First-principles data

We ran HSE06 ΔSCF on r²SCAN geometries on a selenium divacancy in 2H-tungsten diselenide (2H polytype, at the measured lattice, charge 0, atom: Se with 3 W at 2.51 to 2.56 Å, 3.2 Å from the defect) (remark: such values missed their lab check, which had only other elements) and found that its core-level Se 3d binding-energy shift (relative to the perfect crystal) is 0.08 eV.
When dhcp lanthanum (P6_3/mmc) (r2SCAN lattice parameters and atomic positions) is calculated with DFT-HSE06 (remark: the structure isn't fully relaxed; the lattice has imaginary phonons at 295 K in one or more functionals), the ballistic conductance per area (across the (0001) plane) is 0.619 ×10¹⁵ S/m², the ballistic conductance per area (across the (10-10) plane) is 0.554 ×10¹⁵ S/m², the ballistic conductance per area (across the (11-20) plane) is 0.554 ×10¹⁵ S/m² and the ballistic conductance per area (across the (10-11) plane) is 0.568 ×10¹⁵ S/m².
We ran PBEsol on rescaled r²SCAN geometries on an extra N atom in amorphous TiSi (in one cell, at the most stable site, with nearby atoms Si 1.84, Ti 2.01, Ti 2.05, Ti 2.13, Ti 2.18, Ti 2.51 Å away, without zero-point energy) (remark: not checked against measurements; a site's energy may be too low, if the glass itself settled; a learned potential made the glass) and found that its solution energy at the most stable site (per atom, from N2 gas) is -2.11 eV.
We ran DFT-r2SCAN on an O atom (bonded to 2 In, 1 Ga and 1 Zn; 2.87 Å from the defect) at an O vacancy holding one H (charge +1; as H on metal; the missing O was bonded to 1 In, 1 Ga and 1 Zn; nearest metals Zn at 1.8 Å, Ga at 2.0 Å, In at 2.7 Å, Zn at 3.3 Å and Zn at 3.4 Å) in a-InGaZnO (In:Ga:Zn = 5:1:6) (remark: not checked against measurements; a learned potential made the glass; without the cell's charged background, about 0.2 eV higher per unit of positive charge; with the core hole its sign may differ) and found that its initial-state O 1s binding-energy shift (relative to its element's mean in the defect-free film) is 0.06 eV and its initial-state O 1s binding-energy shift (relative to the same atom without the defect) is -0.07 eV.
We ran DFT-r2SCAN on an In atom (bonded to 6 O; 3.58 Å from the defect) at an O vacancy (charge +2; the missing O was bonded to 1 In and 2 Ga; nearest metals In at 2.1 Å, Ga at 2.6 Å, Ga at 2.7 Å, Zn at 3.2 Å and In at 3.3 Å) in a-InGaZnO (In:Ga:Zn = 2:1:1) (remark: not checked against measurements; a learned potential made the glass; without the cell's charged background, about 0.2 eV higher per unit of positive charge; with the core hole its sign may differ) and found that its initial-state In 1s binding-energy shift (relative to its element's mean in the defect-free film) is -0.47 eV and its initial-state In 1s binding-energy shift (relative to the same atom without the defect) is -0.36 eV.
When an unsupported 4-cation-layer slab model of the rutile (P42/mnm) TiO2 (110) surface (2×1 slab, coverage of 5 H2O per 38 Å² on each face) is calculated with one-shot HSE06 on r²SCAN+rVV10 orbitals and geometries (remark: not checked against measurements; some molecules are loosely bound and turn easily; sensitive to the arrangement of H; one-shot gaps come out too wide in this compound; the k-mesh can miss a band edge), the electron affinity (mean of both faces) is 3.50 eV and the theoretical band gap (counting any surface states) is 3.98 eV.
We ran HSE06 on r²SCAN geometries on an O atom (bonded to 1 In and 3 Zn; 3.81 Å from the defect) at interstitial H (charge +1; as a hydroxyl; nearest metals In at 2.5 Å, In at 2.7 Å, In at 2.8 Å, Zn at 2.8 Å and In at 2.9 Å) in a-InGaZnO (In:Ga:Zn = 2:1:2) (remark: such values missed their lab check; a learned potential made the glass; includes a lasting rearrangement of the glass) and found that its quadrupole coupling C_Q of ¹⁷O is -2.63 MHz.
When an aluminum-for-hafnium substitution in monoclinic hafnia (P2_1/c) (charge 0, spin 1/2, about C1 symmetry, nucleus: O with 3 Hf at 2.03 to 2.16 Å, 2.94 Å from the atom with the most spin) is calculated with DFT-HSE06 (remark: a lower, rearranged state exists), the net p spin on the atom (in its PAW sphere) is 0.020 electrons.
When an O atom (bonded to 1 In and 2 Ga; 3.40 Å from the defect) at interstitial H (charge +1; as a hydroxyl; nearest metals Ga at 2.5 Å, Zn at 2.5 Å, In at 3.0 Å, Ga at 3.4 Å and In at 3.4 Å) in a-InGaZnO (In:Ga:Zn = 1:4:1) is calculated with LAK on r²SCAN geometries (remark: such values missed their lab check; a learned potential made the glass), the quadrupole coupling C_Q of ¹⁷O is 4.05 MHz.
We ran r²SCAN+rVV10 on the etch step F2(g) → F (on a further Si and a further Si) + F (on the site's neighbour Si), with the surface's Si-Si parted (the first reaction of F2 near the Si-Si dimer bond of (*O)2(*SiF)SiF; O inserted in two of its back bonds) on F-terminated Si(100)-(2×1) (one F per dimer atom) (1.18 nm² slab model) and found that its change in the cell's outward dipole (at the transition state, from the surface before the step) is 0.02 e Å, its Hirshfeld charge of the reacting Si atom (at the transition state) is 0.18 e and its change in the cell's outward dipole (with the products adsorbed, from the surface before the step) is -0.06 e Å.
We ran r²SCAN+rVV10 on rescaled rev-vdW-DF2 geometries on a single silicon atom substituted into the copper lattice 2.1 Å beneath the (111) face (remark: the same calculation in rev-vdW-DF2 missed its lab check on pure metals) and found that its substitution energy (Si taken from solid Si, Cu returned to solid Cu) is -0.24 eV and its segregation energy (from the like site 4.1 Å deep, negative if this site is favored) is 0.08 eV.
We ran DFT-r2SCAN on an In atom (neighbours O at 2.11, 2.16, 2.16, 2.18 and 2.27 Å; nearest metal Zn at 3.05 Å; 2.26 Å from the defect) at an O vacancy (charge +1; the missing O was bonded to 3 In and 1 Ga; nearest metals In at 2.1 Å, In at 2.3 Å, Ga at 2.3 Å, In at 2.5 Å and Ga at 3.4 Å) in amorphous InGaZnO4 (remark: not checked against measurements; a learned potential made the glass; it may ionize in a larger cell; this method's Ga and In couplings were 30 to 70% too small in two measured radicals; the isotropic part lacks core polarization; this form is never the stable one in HSE06) and found that its isotropic ¹¹⁵In hyperfine coupling is 808 MHz, its principal ¹¹⁵In hyperfine value (smallest in size) is 793 MHz, its principal ¹¹⁵In hyperfine value (middle in size) is 794 MHz and its principal ¹¹⁵In hyperfine value (largest in size) is 836 MHz.
When the reaction SiH3OC(CH3)(CHC(CH3)(O))* → acac* + SiH3* on Ni/Si-terminated NiSi(111) (acac: acetylacetonate) is calculated with harmonic transition-state theory on optB88-vdW//rev-vdW-DF2 (remark: the same calculation in rev-vdW-DF2 missed its lab check on barriers), the log10 of the backward rate constant in s⁻¹ (300 °C, per site at unit coverages) is 1.8 and the log10 of the reaction probability per collision from the gas (300 °C) is 0.0.
When the gas-phase dissociative electron attachment e⁻ + InMe2(NCO) → InMe2 + NCO⁻ is calculated with ωB97M-V//ωB97X-D3(BJ) (remark: not checked against measurements), the thermochemical threshold energy at 0 K is 0.70 eV.
We ran LAK with a full core hole on r²SCAN geometries on an O atom (neighbours Zn at 1.96 Å (which has 4 O), In at 2.02 Å (5 O), In at 2.14 Å (6 O)) in amorphous indium zinc oxide with an atomic In:Zn ratio of 1:1 (quenched, defect-free, sample ID 1, 1 eV broadening applied, energy calibrant: measured ZnO peak) (remark: such values missed their lab check; a learned potential made the glass) and found that its onset of the O K-edge absorption (where the cross-section reaches 0.25 Mb) is 531.09 eV, its centroid of the O K-edge absorption (over 528 to 548 eV) is 538.26 eV, its peak energy of the O K-edge absorption (1st of 3 peaks) is 533.7 eV, its peak energy of the O K-edge absorption (2nd of 3 peaks) is 536.0 eV and its peak energy of the O K-edge absorption (3rd of 3 peaks) is 538.8 eV.
We ran ωB97M-V//ωB97X-D3(BJ) on the gas-phase dissociation CuCl(C2Me2)⁺ → CuCl⁺ + MeC≡CMe (C2Me2: 2-butyne) (remark: not checked against measurements; the double hybrid and the other functionals disagree) and found that its dissociation energy at 0 K is 2.84 eV.